Simulation summary

With rev-vdW-DF2, we obtain for the CoSi(100) slab with one Nb atom substituted at the Co site 0.9 Å below its Co/Si-terminated surface a height of Nb above the clean surface's top atoms of -0.50 Å, a displacement of Nb from the lattice site of 0.52 Å, a distance from Nb to the nearest Si of 2.56 Å, a distance from Nb to the nearest Co of 2.68 Å, a Bader charge of Nb of 0.93 e and a largest displacement of a host atom of 0.73 Å. Calculations on one Nb atom filling a single Si vacancy in the top atomic layer of the Si-terminated (10-12) facet of TaSi2 with rev-vdW-DF2 yield a height of Nb above the clean surface's top atoms of 0.31 Å, a displacement of Nb from the lattice site of 0.79 Å, a distance from Nb to the nearest Si of 2.52 Å, a distance from Nb to the nearest Ta of 2.64 Å, a Bader charge of Nb of 0.37 e and a largest displacement of a host atom of 0.20 Å. With rev-vdW-DF2, we obtain for Si/Ti-terminated C54-TiSi2(131) with one Si atom 0.5 Å below the surface replaced by Nb (axes a < b < c) a height of Nb above the clean surface's top atoms of -0.43 Å, a displacement of Nb from the lattice site of 0.37 Å, a distance from Nb to the nearest Si of 2.53 Å, a distance from Nb to the nearest Ti of 2.66 Å, a Bader charge of Nb of 0.45 e and a largest displacement of a host atom of 0.34 Å. Calculations on Nb in place of one Si atom 1.9 Å below the Si-terminated NbSi2(10-12) surface with rev-vdW-DF2 yield a height of Nb above the clean surface's top atoms of -1.90 Å, a displacement of Nb from the lattice site of 0.19 Å, a distance from Nb to the nearest Nb of 2.60 Å, a distance from Nb to the nearest Si of 2.65 Å, a Bader charge of Nb of 0.54 e and a largest displacement of a host atom of 0.69 Å.